Calculated properties

| crystal | space group | case | theory | remark | result |
|---|---|---|---|---|---|
| Sr2Ag3Zn | No. 69 | gallium on the zinc site, site fraction 1/6 | DFT-r2SCAN | - | near-Fermi-level density of states (DOS, window half-width ≈ 0.4 eV) 0.513 states/eV per atom |
| La3Rh2C2N3 | No. 139 | - | DFT-r2SCAN | - | near-Fermi-level density of states (DOS, window half-width ≈ 0.4 eV) 0.264 states/eV per atom |
| La2OSe2(110) | No. 36 | 4.0 Å thick film | PBEsol+D3(BJ) | doubtful: it includes the strain energy of another functional's geometry | γ_surf 1.1 J m⁻² |
| NbRuNiAl | No. 119 | - | DFT-r2SCAN | - | a 4.020 angstrom; c lattice constant 6.930 angstrom |
| Sc2Ir6B | No. 225 | - | DFT-HSE06 | - | ΔH_f -0.9 eV/atom |
| TaCu5(101) | No. 123 | 5.2 Å thick film | r2SCAN+SOC | - | near-Fermi-level density of states (DOS, window half-width ≈ 0.2 eV) 0.687 states/eV per atom |
| SrAl3Si | No. 107 | antimony on the silicon site, site fraction 1/5 | DFT (LDA) | - | near-Fermi-level density of states (DOS, window half-width ≈ 0.4 eV) 0.433 states/eV per atom |
| In6NP3As2 | No. 8 | neutral indium vacancy (site 1 of 6), 36-atom supercell, elemental reference states | vdW-DF2 | doubtful: it includes the strain energy of another functional's geometry | formation enthalpy 0.6 eV |